{"compound": "monoclinic hafnium dioxide", "system": "Li(i)-N(O) pair, charge -1, spin 1/2, on the O site with 4 Hf at a mean 2.20 Å, about C1 symmetry", "method": "DD-PBE0 on HSE06 geometries", "remark": "this charge is never the stable one", "total spin population on the Hf atoms [electrons]": 0.54, "total spin population on the Li atoms [electrons]": 0.16, "total spin population on the N atoms [electrons]": 0.00, "total spin population on the O atoms [electrons]": 0.30}
{"compound": "4H-carborundum", "system": "Ba(C), 4H polytype, hexagonal (h) C site, charge +2, 2 unpaired electrons, no free-carrier scattering, 1e20 defects/cm³", "method": "PBEsol (partly with r²SCAN force constants) + T-matrix and Boltzmann transport", "remark": "the same calculation in r2SCAN missed its lab check on dopants that give free carriers; the defect's scattering is probably a little low; leaves out scattering by the defect's spin or reorientation; from a small supercell, whose images affect the defect strongly; sensitive to a small gap between the defect's levels", "mean inverse phonon lifetime at 2 THz from defect-induced force-constant changes alone [ns⁻¹]": 0.99, "mean inverse phonon lifetime at 3 THz from defect-induced force-constant changes alone [ns⁻¹]": 7.6, "mean inverse phonon lifetime at 4 THz from defect-induced force-constant changes alone [ns⁻¹]": 62, "mean inverse phonon lifetime at 6 THz from defect-induced force-constant changes alone [ns⁻¹]": 210, "mean inverse phonon lifetime at 8 THz from defect-induced force-constant changes alone [ns⁻¹]": 160, "mean inverse phonon lifetime at 12 THz from defect-induced force-constant changes alone [ns⁻¹]": 170}
{"compound": "IrAl", "space_group": "Pm-3m", "system": "suspended 2.44 nm diameter [100]-oriented nanowire, 104 atoms per repeat, as Al52Ir52", "method": "PBEsol on rescaled r²SCAN geometries", "remark": "not checked against measurements", "formation energy per atom relative to the parent bulk crystal at 0 K [eV atom⁻¹]": 0.361, "(E − E_bulk)/A at 0 K (A the nominal surface area) [J/m2]": 2.63}
{"compound": "decomposition of adsorbed IrF to Ir and F adatoms on Ir(111) precovered with 23.3 × 10¹⁴ B atoms/cm²", "system": "1.03 nm² cell", "method": "harmonic transition-state theory on r²SCAN+rVV10//rev-vdW-DF2", "remark": "the same calculation in rev-vdW-DF2 missed its lab check on clean surfaces' barriers; the surface itself rearranges; the search may have missed a lower arrangement of the layer", "200 °C forward rate constant, log10(k/s⁻¹)": 2.9, "300 °C forward rate constant, log10(k/s⁻¹)": 4.5, "400 °C forward rate constant, log10(k/s⁻¹)": 5.7, "base-10 logarithm of the per-site reverse rate constant in s⁻¹ at 300 °C and unit coverages": -2.6}
{"compound": "polar orthorhombic ZrO2 (S.G. 29, Pca21), 3.12% O site vacancies, uncompensated", "system": "(111) film at 0% biaxial strain, Zr32O62 cell", "method": "r²SCAN+rVV10", "mean bond length of zirconium atoms [Å]": 2.143}
{"compound": "a-In-Zn-O (cation ratio In:Zn = 2:1)", "system": "In atom (bonded to 5 O; 2.98 Å from the defect) at interstitial H (charge -1; as H on metal; nearest metals In at 1.9 Å, In at 2.0 Å, In at 2.2 Å, In at 3.0 Å and Zn at 3.3 Å)", "method": "r2SCAN", "remark": "not checked against measurements; a learned potential made the glass; usually not the lowest form at this charge; includes a lasting rearrangement of the glass; without the cell's charged background, about 0.2 eV higher per unit of positive charge; with the core hole its sign may differ", "initial-state In 1s core-level binding energy shift relative to the In average in the defect-free film [eV]": 0.11, "ΔEB(In 1s, initial state) with respect to the same site in the defect-free cell [eV]": 0.00}
{"compound": "bare CoSi2(111), ending in a Si-Co-Si trilayer", "system": "Cl atom (in Cl3Nb; bonded to Nb, and to Si of the surface; one of 2 alike) of reacted NbCl5 (split into Cl3Nb (on Co and Si) and 2 × Cl (on Si)), coverage 0.91 per nm²", "method": "RPBE ΔSCF on r²SCAN+rVV10 geometries", "remark": "not checked against measurements; other products may be lower", "ΔEB(Cl 2p3/2) + Φ(adsorbate-free surface), relative to the average over 5 Cl bonded to Nb in gaseous NbCl5 [eV]": -2.14}
{"compound": "amorphous In-Ga-Zn oxide (In:Ga:Zn = 1:3:6)", "system": "O atom (bonded to 3 In and 1 Zn; 3.44 Å from the defect) at interstitial H (charge +1; as a hydroxyl; nearest metals Ga at 2.5 Å, Zn at 2.6 Å, In at 3.0 Å, Zn at 3.0 Å and Zn at 3.1 Å)", "method": "HSE06 on r²SCAN geometries", "remark": "such values missed their lab check; a learned potential made the glass", "electric quadrupole coupling constant C_Q of the O-17 nucleus [MHz]": -2.96}
{"compound": "lone Fe adatom on W-terminated WC(0001) with nothing else adsorbed", "method": "r²SCAN+rVV10", "d_min(adatom–W) at the lowest-energy adsorption site [Å]": 2.54, "adatom height at the lowest-energy site, relative to the outermost atom of the clean surface [Å]": 1.88, "Bader charge in the ground-state adsorption site [e]": 0.01, "absolute Hirshfeld spin moment of the adatom at its most stable site [μ_B]": 2.98}
{"compound": "gaseous V(NtBu)F3", "system": "name: (tert-butylimido)trifluorovanadium", "method": "PBE0-D3(BJ)//ωB97X-D3(BJ)", "remark": "not checked against measurements; the double hybrid and the other functionals disagree; the ion is at best metastable", "IE_ad [eV]": 9.77}
{"compound": "homogeneous gas-phase protolytic reaction between Mo(CH2CHCH2)4 and HI producing Mo(CH2CHCH2)3I and CH3CHCH2", "method": "PW6B95-D3(BJ)//ωB97X-D3(BJ)", "remark": "the same calculation in ωB97M-V missed its lab check on transition metals' reaction enthalpies", "ΔHr(T = 298 K) [kJ mol⁻¹]": -73.7}
{"compound": "gaseous NiCl2(tmeda)", "system": "name: dichloro(tetramethylethylenediamine)nickel", "method": "G0W0@ωB97X-D3(BJ)//ωB97X-D3(BJ)", "remark": "not checked against measurements", "IE of occupied level 43, numbered from the top with degenerate levels merged [eV]": 23.5, "IE of occupied level 44, numbered from the top with degenerate levels merged [eV]": 23.6, "IE of occupied level 45, numbered from the top with degenerate levels merged [eV]": 25.1, "IE of occupied level 46, numbered from the top with degenerate levels merged [eV]": 29.4, "IE of occupied level 47, numbered from the top with degenerate levels merged [eV]": 30.1}
{"compound": "loss of the CH3N(CH3)CH2C(CH3)O ligand from Ni(CH3N(CH3)CH2C(CH3)O)* to give Ni* + CH3N(CH3)CH2C(CH3)O* on the Al termination of Ni2Al3(10-11)", "method": "harmonic transition-state theory on RPBE//rev-vdW-DF2", "remark": "the saddle has no imaginary mode on a rigid slab; an earlier saddle may be higher", "200 °C forward rate constant, log10(k/s⁻¹)": 1.7, "300 °C forward rate constant, log10(k/s⁻¹)": 3.5, "400 °C forward rate constant, log10(k/s⁻¹)": 4.8}
{"compound": "transition state of the gas-phase protolysis Ir(EtCp)(CO)2 + N2H4 → Ir(NH2NH)(CO)2 + EtCpH", "system": "singlet path; EtCpH: 1-ethylcyclopentadiene", "method": "ωB97X-D3(BJ)", "bond-forming H···C distance [Å]": 1.18, "Mayer bond order of the forming H-C bond": 0.72}
{"compound": "OH-terminated α-cristobalite SiO2(101) with 4.9 single Si-OH groups per nm²", "system": "band of the symmetric Si-C stretch of CH3 bonded to Si (mixed with the symmetric Si-O stretch of O bonded to two Si; one mode per cell) at the reacting site before the step O-SiMe3* + MgCp2 → O-Mg(C5H5)* + Si(C5H5)Me3 (earlier: SiMe3(NMe2) binds at O-H and loses NMe2 as HNMe2), 1.6 nm² cell", "method": "rev-vdW-DF2", "remark": "not checked against measurements; less sure, as it couples to atoms that were held", "out-of-plane IR intensity per cell [km/mol]": 4.5}
{"compound": "atomic F on the Al/Co-terminated CoAl(110) surface", "system": "the most weakly bound atom of an adsorbed layer of 4.4 F atoms/nm² (3 per cell), with the others left on the surface, most stable site", "method": "rev-vdW-DF2", "largest shift in a host atom's position caused by all fluorine atoms in the cell [Å]": 0.17, "E_strain of the host lattice (whole cell, due to all F atoms) [eV]": 0.40}
{"compound": "a 6-layer stack of BN in Ab Bc Ab Bc Ca Bc stacking", "system": "sites lettered from the bottom, anions in capitals", "method": "r²SCAN+rVV10", "vdW gap d_vdW between layers 1 and 2 from the bottom (atomic plane to atomic plane) [Å]": 3.276, "vdW gap d_vdW between layers 2 and 3 from the bottom (atomic plane to atomic plane) [Å]": 3.260, "vdW gap d_vdW between layers 3 and 4 from the bottom (atomic plane to atomic plane) [Å]": 3.259, "vdW gap d_vdW between layers 4 and 5 from the bottom (atomic plane to atomic plane) [Å]": 3.262, "vdW gap d_vdW between layers 5 and 6 from the bottom (atomic plane to atomic plane) [Å]": 3.276}
{"compound": "a-In-Ga-O (cation ratio In:Ga = 2:1)", "system": "In atom (bonded to 6 O; 2.77 Å from the defect) at an O vacancy (charge +2; the missing O was bonded to 2 In and 1 Ga; nearest metals Ga at 2.6 Å, In at 2.6 Å, In at 2.8 Å, In at 3.2 Å and In at 3.4 Å)", "method": "LAK on r²SCAN geometries", "remark": "such values missed their lab check, which had only other elements; a learned potential made the glass; includes a lasting rearrangement of the glass", "¹¹⁵In quadrupole coupling C_Q (eQV_zz/h) [MHz]": 297}
{"compound": "rhenium", "space_group": "P6_3/mmc", "system": "gold diffusion by exchange with a vacancy, on Re's site, paired with a vacancy of Re", "method": "RPBE on r²SCAN geometries", "remark": "the same calculation in r2SCAN missed its lab check on differences between solutes", "diffusion activation energy at the equilibrium vacancy concentration [eV]": 4.64, "diffusion activation energy at constant vacancy concentration [eV]": 1.51}
{"compound": "elementary step cyclo[CH2CH2CHCHCH]* → c-C5H6* + H* on the aluminum-terminated NiAl(100) surface", "method": "r²SCAN+rVV10//rev-vdW-DF2", "remark": "not checked against measurements", "ΔE of reaction with adsorbates at infinite separation [eV]": -0.35}
{"compound": "(2×1)-reconstructed Si0.5Ge0.5(100) surface with each dimer atom terminated by one hydrogen atom", "system": "etch step (*Si)Ge(OH)3 + H2O(g) + H2O(g) → *SiH + Ge(OH)4(g) + H2O(g) (H2O breaking the last Ge-Si back bond, with a second H2O as the proton's relay; once the site has reacted with 2 H2O), at the Ge that starts bonded to O at 1.78, O at 1.79, O at 1.80 and Si at 2.40 Å, whose 2.40 Å bond breaks, 1.22 nm² cell", "method": "HSE06-D3(BJ)//r²SCAN+rVV10 with a CCSD(T) cluster correction", "remark": "not checked against measurements; may include the relief of strain in an etched pit; one random arrangement of the alloy", "overall reaction energy (isolated reactants to isolated products) [eV]": 0.00, "final-state energy relative to the separated reactants (products still adsorbed) [eV]": -0.92, "product desorption energy (total for both gas molecules) [eV]": 0.92}
{"compound": "a Ga dangling bond (backed by three N) with added F near the interface of Al2O3 on Al0.25Ga0.75N(0001)", "system": "0.8 Å into the Al0.25Ga0.75N from interface 1, the Ga face, (0001), of Al0.25Ga0.75N against Al2O3", "method": "HSE06", "remark": "one site in one model; the site was built around H, so may be tight; a lower structure may be missing; the passivant also bonds to other atoms; not checked against measurements", "fluorine binding energy relative to the interstitial 5.1 Å inside Al0.25Ga0.75N, with the Fermi level at the valence band maximum of Al0.25Ga0.75N (positive if bound) [eV]": 3.72}
{"compound": "amorphous oxide with a metal composition of In:Ga:Zn = 10:1:1", "system": "O atom (bonded to 3 In at 2.05 to 2.16 Å), defect-free, quenched sample 5", "method": "r2SCAN", "remark": "such values missed their lab check; a learned potential made the glass", "electric quadrupole coupling constant C_Q of the O-17 nucleus [MHz]": 4.79, "quadrupolar asymmetry parameter ηQ": 0.34}
{"compound": "V_O–Cl complex near the a-Al2O3/1L-MoS2 interface", "system": "1.5 Å into the amorphous Al2O3 from interface 1", "method": "HSE06+D3(BJ)", "remark": "one site in one model; includes a wider rearrangement of the stack; a lower structure may be missing; not checked against measurements", "energy to remove the bound Cl as a free atom, with EF at the VBM of monolayer MoS2 [eV]": 2.22, "binding energy relative to a free Cl atom, positive if bound, Fermi level at the gap center of 1L MoS2 [eV]": 3.28, "binding energy of Cl relative to the free atom (positive = bound), Fermi energy at the conduction band edge of monolayer MoS2 [eV]": 4.34}
{"compound": "the aqueous reaction SiF3(Si(GeH3)(SiH3)2) + H2O → SiF3(OH) + SiH(GeH3)(SiH3)2", "system": "undissociated molecules at 1 mol/L in pure water, no explicit solvent", "method": "ωB97M-V/C-PCM//B3LYP-D4", "remark": "checked against only a few measurements", "ΔG at 25 °C [kJ mol⁻¹]": -111.1}
{"compound": "a-In-Zn-O (cation ratio In:Zn = 1:5)", "system": "O atom (bonded to 4 Zn at 1.91 to 2.09 Å), defect-free, quenched sample 3", "method": "r2SCAN", "remark": "such values missed their lab check; a learned potential made the glass", "electric quadrupole coupling constant C_Q of the O-17 nucleus [MHz]": 2.67, "quadrupolar asymmetry parameter ηQ": 0.60}
{"compound": "Ta2O5 with an amorphous structure", "system": "reaction Ta-O + CH3OH → Ta-OCH3 + H-O of one molecule with one Ta-O bond, at one 1.97 Å bond picked for a low transition state and for a low product, with the attacked Ta bonded to 6 O, and the leaving O to 2 Ta at an angle of 171° to the bond", "method": "PBE0-D3(BJ) on r²SCAN+rVV10 geometries", "remark": "not checked against measurements; a learned potential made the glass; other bonds change too; the search is unsure in glasses with a metal", "E(pre-reaction complex) − E(empty glass) − E(free molecule) [eV]": -0.21}
{"compound": "amorphous oxide with a metal composition of In:Ga:Zn = 2:1:3", "system": "Zn atom (neighbours O at 1.94, 1.95, 1.97 and 2.06 Å; nearest metal In at 3.06 Å; 2.56 Å from the defect) at an O vacancy with one H 2.1 Å away (charge 0; as H on metal; the missing O was bonded to 2 In, 1 Ga and 1 Zn; the metals nearest to the vacant site are In at 1.7 Å, In at 1.8 Å, Ga at 2.5 Å, Zn at 2.6 Å and Zn at 3.2 Å)", "method": "LAK on r²SCAN geometries", "remark": "a learned potential made the glass; this form is never the stable one in HSE06", "s-orbital spin population in the atom's PAW sphere [electrons]": -0.002, "on-site p spin magnetisation within the PAW radius [electrons]": -0.002, "l = 2 spin population in the atom's PAW augmentation sphere [electrons]": 0.005}
{"compound": "bimolecular gas-phase exchange TaHI4 + SiH4 → TaH2I3 + SiH3I", "method": "PBE0-D3(BJ)//ωB97X-D3(BJ)", "remark": "not checked against measurements", "ΔHr(T = 298 K) [kJ mol⁻¹]": 59.5}
{"compound": "layered hexagonal phase of AlN containing gallium at 4.17% and yttrium at 4.17% of the cation sites, constrained to stay flat", "system": "stress-free, one quasi-random Al44Ga2Y2N48 cell", "method": "LDA", "remark": "the same calculation in HSE06 missed its lab check", "theoretical Eg (counting any defect levels) [eV]": 3.14}
{"compound": "TiN(100) (clean surface)", "system": "Si atom (in SiH3; bonded to 3 H, and to N of the surface) of reacted SiH3Cl (split into SiH3 (on N and Ti) and Cl (on Ti)), coverage 0.86 per nm²", "method": "r²SCAN ΔSCF on r²SCAN+rVV10 geometries", "remark": "its lab check passed, but had no case like this; other products may be lower", "Si 2p3/2 core-level binding energy (CLBE, Fermi-level reference, aligned to one measured peak) [eV]": 101.70}
{"compound": "monoclinic zirconium oxide", "space_group": "P2_1/c", "system": "Si(Zr)-Ge(Zr) pair, charge +1, spin 1/2, about C1 symmetry, nucleus: O with 3 Zr at 2.12 to 2.25 Å and 1 O at 2.14 Å, with the most spin", "method": "r²SCAN on HSE06 geometries", "oxygen-17 quadrupole coupling constant (QCC) [MHz]": -7.91, "spin density integrated over the atom's Voronoi cell [electrons]": 0.545}